Calculated properties

At the r²SCAN level, an O atom (bonded to 1 In and 3 Zn; 2.56 Å from the defect) at interstitial H (charge -1; as H on metal; nearest metals Zn at 1.8 Å, Ga at 1.8 Å, In at 2.1 Å, In at 2.7 Å and Zn at 3.1 Å) in non-crystalline InGaZnO₄ (remark: such values missed their lab check; a learned potential made the glass; usually not the lowest form at this charge; the sign means little, as η is near 1) shows a NQCC C_Q for ¹⁷O of 2.07 MHz and a quadrupolar asymmetry parameter ηQ of 0.97.